When LiMgSc5V2N8 (R3m) is calculated with r2SCAN, the shear modulus μ is 117 GPa and the Young's modulus (Y) is 292 GPa.